Crystal & Case & Method & Result \\
\hline
Si(100)(2×1) with two F atoms per dimer (one on each Si) & etch step (*Si)2SiF2 + Cl2(g) → (*Si)SiClF2 + *SiCl (Cl2 breaking the Si-Si back bond; once the site has reacted with 1 F2), 1.18 nm² cell & r2SCAN+rVV10 & zero-point energy term ΔZPE in the reaction barrier from the adsorbed state -0.01 eV; zero-point energy correction to the TS energy with respect to the isolated reactants 0.00 eV; ZPE correction to the reactant adsorption energy 0.01 eV \\
α-cristobalite SiO₂(101) with 4.9 single Si-OH groups per nm² & reaction O-H* + Co(EtCp)2 → O-Co(EtCp)* + EtCpH (first ligand exchange), 1.63 nm² cell & r2SCAN+rVV10 & ZPE shift of the forward reaction barrier, from the adsorbed state -0.13 eV; ZPE correction to the transition state energy, referenced to the separated reactants -0.11 eV; zero-point energy correction to the adsorption energy before reaction 0.02 eV \\